Computed values

We ran r2SCAN on the (112) facet of tetragonal chromium monoboride and found that its electron work function is 5.08 eV. When CrB (Cmcm) is measured, the work function is 3.03 eV (298 K).
When rhodium platinum arsenide (Rh12Pt2As7) in R-3 is calculated with r2SCAN, the formation energy is -0.50 eV/atom.
We ran PBEsol on the (111) facet of zirconium tin oxide (ZrSnO4) in P2/c and found that its surface energy is 1.18 J/m².
When ordered Na0.75Li0.25Mg0.5Zn0.5F3 in I41/acd is calculated with r2SCAN, the atomic volume is 12.2 Å^3/atom.
We ran r2SCAN+rVV10 on uranyl sulphate in P-1 and found that its computed band gap E_g is 2.53 eV.
When the (12-32) facet of titanium carbide (Ti7C6) in R-3 is calculated with PBEsol, the surface energy is 2.11 J/m².
When cadmium orthoborate in Pnnm is calculated with HSE06, the computed minimum direct band gap is 3.23 eV and the computed band-gap energy (incl. SOC) is 3.23 eV.
When a neutral O vacancy in lithium indium vanadium oxide (Li3InV2O8) in P4332 is calculated with r2SCAN, the vacancy-induced change in total magnetic moment is 0.00 μ_B.